Computed values

According to PBE, Ni5Cd4Ga [P4/m] has a theoretical energy gap of 0.0 eV.

According to PBEsol, Hf3TiO8 [P-43m] has a theoretical energy gap of 3.4 eV.

At the HSE06@PBE level, MgHgZn2S4 [P3m1] (ordered, space group P3m1, 30% unlike pairs) shows a theoretical energy gap of 1.9 eV.

At the rev-vdW-DF2 level, TaHf3Se2Te6 [P3m1] shows a theoretical energy gap of 0.0 eV.

At the GLLB-SC level, cubic CsO4Cl [F-43m] (biaxial ε∥ = +0.8%, (001) plane) shows a theoretical energy gap of 9.8 eV.

At the AM05 level, Cu2InGaSe4 [I-42m] (uniaxial [001] strain of +1.5%) shows a theoretical energy gap of 0.0 eV.

At the rSCAN level, Ti3Co3Ge2Si [P-6] (biaxial ε∥ = +2%, (0001) plane) shows a theoretical energy gap of 0.0 eV.

According to WC, Mn2PI [P-6m2] (remark: not the ground state) has a theoretical energy gap of 0.0 eV.